Computed values

crystal & space group & case & functional & remark & base-10 logarithm of the number of vacancies per host atom needed to bind half of the carbon atoms at 100 °C & base-10 logarithm of the number of vacancies per host atom needed to bind half of the carbon atoms at 400 °C & base-10 logarithm of the number of vacancies per host atom needed to bind half of the carbon atoms at 800 °C \\
\hline
tetragonal Al$_{3}$Ru$_{2}$ & I4/mmm & C at a vacancy trap on the Al sublattice, energetically most favorable Al site & PBEsol on rescaled r2SCAN geometries & not checked against measurements & -31.1 & -17.5 & -11.2 \\